Simulation summary

At the DFT-PBEsol level, MgGe2O3 (C2/m, monoclinic) shows an onset of strong absorption (10 per μm) of 2.653 eV, a reflectance at 589 nm of 20.76 %, a refractive index at 589 nm of 2.674, an extinction coefficient at 589 nm of 0.007, a refractive index at 193 nm of 1.910 and an extinction coefficient at 193 nm of 1.175.
At the HLE17 level, BeAg2SiTe3Se (P1) shows an onset of strong absorption (10 per μm) of 2.184 eV, a reflectance at 589 nm of 30.44 %, a refractive index at 589 nm of 3.439, an extinction coefficient at 589 nm of 0.266, a refractive index at 193 nm of 1.963 and an extinction coefficient at 193 nm of 1.910.
At the DFT-r2SCAN level, Sr2Te3Se3 (Cm, monoclinic) shows an onset of strong absorption (10 per μm) of 1.715 eV, a reflectance at 589 nm of 44.63 %, a refractive index at 589 nm of 4.494, an extinction coefficient at 589 nm of 1.510, a refractive index at 193 nm of 1.513 and an extinction coefficient at 193 nm of 1.715.
According to r2SCAN+D3(BJ), TaScO4 (P2/m, monoclinic) has an onset of strong absorption (10 per μm) of 4.669 eV, a reflectance at 589 nm of 13.71 %, a refractive index at 589 nm of 2.176, an extinction coefficient at 589 nm of 0.000, a refractive index at 193 nm of 2.156 and an extinction coefficient at 193 nm of 1.132.